Computed values

Formula, Symmetry, Theory, Remark, Bulk modulus B [GPa]
Al3PtTi2, Cmmm, EAM (force field), doubtful: it relaxed to a cell whose proportions differ from the given one's by over 8%, 108
Ga2Al2P3Sb, R3m, GFN1-xTB (tight binding), -, 69
Co5Ni3, Cmmm, PET-OMat-S (machine-learned potential), -, 183
CaPb2Te3, Immm, PBEsol, -, 44